Task: estimate the r2SCAN result for AgHfScSe4 (110) in P4122, no. 91.
Answer: valence band maximum below the vacuum level 5.71 eV